Simulation summary

Boltzmann equation in r2SCAN run on ThBi₂La₃HO₃ in Pmm2, orthorhombic, temperature: 300 finished: isotropic average of the lattice thermal conductivity tensor at 300 K (Boltzmann transport, r2SCAN meta-GGA) = 4.75 W/m·K, lattice thermal conductivity along the least conductive direction at 300 K (r2SCAN) = 2.20 W/m·K, lattice thermal conductivity anisotropy κ_max/κ_min at 300 K (r2SCAN) = 2.8, average frequency-normalised phonon broadening at 300 K at the r2SCAN level = 1.4 %, relative coherence contribution to the lattice thermal conductivity at 300 K (BTE, r2SCAN) = 2.00 %
Boltzmann equation in r2SCAN run on CdAsP in I212121, temperature: 300 finished: isotropic average of the lattice thermal conductivity tensor at 300 K (Boltzmann transport, r2SCAN meta-GGA) = 4.21 W/m·K, minimum principal component of κph(300 K) from the BTE at the r²SCAN level = 3.15 W/m·K, max-to-min anisotropy ratio of the phonon thermal conductivity at 300 K from r²SCAN BTE calculations = 1.76, average phonon linewidth-to-frequency ratio at 300 K from the Boltzmann transport equation with r2SCAN = 1.60 %, relative coherence contribution to the lattice thermal conductivity at 300 K (BTE, r2SCAN) = 2.00 %